Simulation summary

Q: What does r2SCAN+rVV10 give for the (100) surface of As2O5 (P41212)?
A: The surface energy σ is 0.95 J m-2.

Task: estimate the DFT (r2SCAN) result for TiMnAs2 (titanium manganese arsenide) (P-3m1, No. 164).
Answer: formation enthalpy -0.78 eV atom⁻¹

Q: What does DFT (r2SCAN) give for La3GdO (lanthanum gadolinium oxide) (Pm-3m, No. 221)?
A: The formation enthalpy is -1.23 eV atom⁻¹.

Task: estimate the DFT (r2SCAN) result for Nb9Mo7 intermetallic (Pm-3m, No. 221).
Answer: electrical resistivity of a square nanowire 8 nm wide at 300 K (r2SCAN, with any SOC correction) 15.2 μΩ·cm, Drude momentum relaxation time of electrons at 300 K in r2SCAN, with any spin-orbit coupling correction included 13.7 fs, phonon-limited resistivity at 77 K from the Ziman formula (r2SCAN, including any spin-orbit correction) 0.71 μΩ·cm, bare plasma frequency from the r2SCAN functional, after any correction for spin-orbit effects 7.93 eV, (1/ρ)(dρ/dT) of the phonon-limited resistivity at 300 K in r2SCAN with any SOC correction 0.374 % per K and resistivity anisotropy ρ_max/ρ_min (r2SCAN, with any spin-orbit correction) 1.00

Q: What does r2SCAN+rVV10 give for Ag2CrCl6 (silver chromium chloride) (P-1, No. 2)?
A: The formation enthalpy is -1.03 eV atom⁻¹.

Task: estimate the hybrid DFT (HSE06) result for Sr3WO6 (strontium tungsten oxide) (Cc, No. 9).
Answer: calculated smallest direct band-gap energy E_g,dir 4.67 eV, mass per unit volume 6.29 g cm⁻³ and energy relative to the most stable decomposition products -34 meV/atom

Q: What does r2SCAN+rVV10 give for Sr2Sn (Pnma)?
A: The calculated smallest direct band-gap energy E_g,dir is 0.44 eV.

Task: estimate the DFT (r2SCAN) result for a (110) slab of TiTaN (titanium tantalum nitride) (P4/nmm, No. 129).
Answer: surface energy σ 2.07 J m-2

Task: estimate the DFT (r2SCAN) result for Ba2GdNbO6 (I4/m) (remark: the magnetic order is undecided).
Answer: net magnetic moment μ 0.70 μB per atom

Task: estimate the Boltzmann equation in r2SCAN result for zinc-blende BP (F-43m).
Answer: fraction of the phonon thermal conductivity carried by interband tunneling at 300 K (r2SCAN BTE) 0.11 %, ratio of κ_L in the most conductive direction to that in the least conductive at 300 K (Boltzmann transport, r²SCAN) 1.00, lowest directional κ_L at 300 K (r2SCAN, phonon BTE) 470.26 W/(m K), mean relative spectral width of the phonon modes at 300 K from Boltzmann transport theory at the r²SCAN level 0.15 % and r2SCAN direction-averaged lattice thermal conductivity κ_L at 300 K 470.26 W/(m K)
In experiments on it, the thermal conductivity is 540 W/(m K).

Task: estimate the DFT (r2SCAN) result for Tb4PdGa12 intermetallic (Im-3m, No. 229).
Answer: volume 18.5 Å³/atom

Q: What does r2SCANh give for DyO(NO3) (Pcca) (remark: 4f levels left out)?
A: The calculated electronic band gap is 4.36 eV.

Task: estimate the DFT (r2SCAN) result for LuBiO2 (lutetium bismuth oxide) (R-3m, No. 166).
Answer: bulk modulus 121 GPa

Q: What does DFT (r2SCAN) give for a (112) slab of Hf4CuSi4 (hafnium copper silicide) (C2/m, No. 12)?
A: The surface energy σ is 1.87 J m-2.

Q: What does r2SCAN, from the optical spectrum give for Nb3Si (I-4)?
A: The plasma frequency of the conduction electrons is 1.65 eV.

Q: What does DFT (r2SCAN) give for CsTi3Bi5 intermetallic (P6/mmm, No. 191)?
A: The mass per unit volume is 7.72 g cm⁻³, the energy relative to the most stable decomposition products is -57 meV/atom, the cohesive energy of the solid is 3.29 eV atom⁻¹ and the density of states at the Fermi level is 0.53 per eV per atom.